{"compound": "ZrAu3", "space_group": "P63/mmc", "method": "EAM (force field)", "elastic tensor component C44 [GPa]": 16.27, "νH": 0.435, "longitudinal acoustic velocity (polycrystalline average) [km s⁻¹]": 3.320, "S-wave velocity of the polycrystalline material [km s⁻¹]": 1.123, "Debye temperature ΘD from the average sound velocity [K]": 142.0}
{"compound": "CuHg₂GaSe₄", "space_group": "#121", "method": "PET-OMat-S (machine-learned potential)", "elastic tensor component C44 [GPa]": 28.19, "νH": 0.326, "longitudinal acoustic velocity (polycrystalline average) [km s⁻¹]": 3.378, "S-wave velocity of the polycrystalline material [km s⁻¹]": 1.717, "Debye temperature ΘD from the average sound velocity [K]": 192.2}